First-principles data

formula	system	method	remark	N(EF) in cation plane 7 [per eV per cation]	N(EF) in cation plane 8 [per eV per cation]
short-circuited TiN(111)/Hf0.5Zr0.5O2(001)/TiN(111) capacitor with a polar Pca2_1 film and Ti-terminated electrodes	8 cation planes thick, ordered alloy, rock-salt TiN strained to fit the film, abrupt single-domain model, polarization counted from cubic fluorite, with Nb in place of the metal of the electrode's first plane at its top interface, polarized away from the top interface, planes counted from the interface that the polarization points away from	r2SCAN+rVV10	not checked against measurements; the film became distorted at an interface	0.067	0.34